DFT results

Within r2SCAN shifted to the HSE06 gap, CaLa2TiO6 (R-3) is found to have a direct absorption onset at α = 1 μm⁻¹ of 5.12 eV, a calculated absorption threshold measured from the band-gap energy of 0.15 eV, a direct absorption onset at α = 10 μm⁻¹ of 5.19 eV, a coefficient of direct absorption for 589 nm light of 0.00 per μm and an ideal solar cell efficiency for a 0.5 μm thick absorber with direct absorption only of 0.0 %.

Within r2SCAN+rVV10 shifted to the HSE06 gap, AtCl4Cs5 (No. 87) is found to have a direct absorption onset at α = 1 μm⁻¹ of 5.03 eV, a calculated absorption threshold measured from the band-gap energy of 0.34 eV, a direct absorption onset at α = 10 μm⁻¹ of 5.71 eV, a coefficient of direct absorption for 589 nm light of 0.00 per μm and an ideal solar cell efficiency for a 0.5 μm thick absorber with direct absorption only of 0.0 %.